| formula | space group | system | theory | remark | result |
|---|---|---|---|---|---|
| α-cristobalite SiO2(101) slab bearing 4.9 single silanols (≡Si-OH) per square nanometer of surface | - | band of the torsion of OH bonded to Si (one mode per cell) at the reacting site after the step Hf-O-H* + ZrCl4 → Hf-O-ZrCl3* + HCl (earlier: HfCl4 binds at O-H and loses Cl as HCl, then H2O replaces the grafted group's Cl with OH, releasing HCl (three times)), A_cell = 1.6 nm² | r2SCAN+rVV10 | the product may have lower forms; less sure, as it couples to atoms that were held | fraction of the band's vibrational character from the assigned motion 54 % |
| gaseous MoCl2(CO)2 | - | name: dicarbonyldichloromolybdenum | r2SCAN-D4//ωB97X-D3(BJ) | the singlet is spin-contaminated, so the true gap is probably about twice this | E(singlet) − E(triplet) 0.20 eV |
| isolated slab with 6 metal-atom layers built from bulk ferroelectric Pca21 Hf0.5Zr0.5O2 in the (001) orientation | - | polar axis c, Hf and Zr in alternate planes, with 2 × (F⁻ added on the positive face and O replaced by F on the negative face) per 26 Å² cell, faces named by its polarization as cut | r2SCAN+rVV10 | not checked against measurements; the film left that phase as it relaxed, and what it became depends on the search | Δd_1,2/d_bulk (cation layers counted from the positive-polarization face) 2.4 %; Δd_2,3/d_bulk (cation layers counted from the positive-polarization face) 2.7 %; Δd_3,4/d_bulk (cation layers counted from the positive-polarization face) 3.1 %; Δd_4,5/d_bulk (cation layers counted from the positive-polarization face) 2.7 %; Δd_5,6/d_bulk (cation layers counted from the positive-polarization face) 2.4 % |
| non-crystalline InGaZnO4 formed by cooling at 270 kelvin per picosecond | - | O atom (bonded to 1 Ga and 3 Zn; 3.13 Å from the defect) at an O vacancy (charge +2; the missing O was bonded to 2 In and 2 Zn; nearest metals In at 2.2 Å, In at 2.4 Å, Zn at 2.7 Å, Zn at 2.9 Å and Zn at 3.1 Å) | LAK on r2SCAN geometries | such values missed their lab check; a learned potential made the glass | ¹⁷O NMR quadrupolar coupling parameter C_Q 1.67 MHz |
| orthorhombic BaPtAs2 | Cmcm, No. 63 | structure optimized with r2SCAN, axes chosen so that b > a > c | LAK | - | resistivity–mean free path product for transport along a, constant-λ approximation 19.3 ×10⁻¹⁶ Ω m²; ρλ along the b axis at constant λ 56.5 ×10⁻¹⁶ Ω m²; ρ₀λ product along c (constant mean free path approximation) 16.3 ×10⁻¹⁶ Ω m²; ρ·λ (constant-MFP model, with ρ taken as 3/Tr σ) 22.9 ×10⁻¹⁶ Ω m² |
| pristine rhodium (111) substrate | - | surface Rh atom (bonded to 9 Rh, and to F of the adsorbate; level with the adsorbate-free surface's top heavy atom; one of 6 alike) beside reacted XeF2 (split into Xe (on Rh) and 2 × F (on Rh)), at a coverage of 1.01/nm² | RPBE ΔSCF on r2SCAN+rVV10 geometries | its lab check passed, but had no case like this; other products may be lower | Fermi-referenced Rh 3d5/2 XPS binding energy calibrated to a single measured peak 306.82 eV; ΔBE(Rh 3d5/2) vs. the substrate peak -0.40 eV |
| an adatom of Ag on free-standing monolayer 2H-MoSe2 | - | - | hybrid DFT (HSE06) | not checked against measurements | binding energy of the free neutral atom to the sheet (positive if bound) 0.37 eV |
| amorphous In-Zn mixed oxide with a molar In-to-Zn ratio of 1:5 | - | In atom (with a share of the trapped electrons; neighbours O at 2.13, 2.14, 2.17 and 2.20 Å; nearest metal Zn at 2.68 Å; 2.29 Å from the defect) at an O vacancy (charge 0; the missing O was bonded to 1 In and 4 Zn; nearest metals Zn at 1.7 Å, Zn at 1.7 Å, In at 2.3 Å, Zn at 2.3 Å and Zn at 2.4 Å) | DFT (r2SCAN) | not checked against measurements; a learned potential made the glass; it may ionize in a larger cell; with the core hole its sign may differ | In 1s binding energy shift without final-state effects, relative to the In average in the defect-free film 0.38 eV; defect-induced initial-state shift in the In 1s binding energy of the same atom 0.01 eV |